Computed values

[r²SCAN] amorphous InGaZnO4 with a low mass density of 5.53 g cm⁻³, Ga atom (bonded to 5 O; 3.89 Å from the defect) at an O vacancy holding two H (charge 0; as two H on metals; the missing O was bonded to 1 In, 1 Ga and 1 Zn; nearest metals Zn at 2.6 Å, In at 2.6 Å, Ga at 2.7 Å, Zn at 2.9 Å and Zn at 3.2 Å) (remark: not checked against measurements; a learned potential made the glass; with the core hole its sign may differ): initial-state Ga 1s binding-energy shift (relative to its element's mean in the defect-free film) = -0.57 eV, initial-state Ga 1s binding-energy shift (relative to the same atom without the defect) = -0.41 eV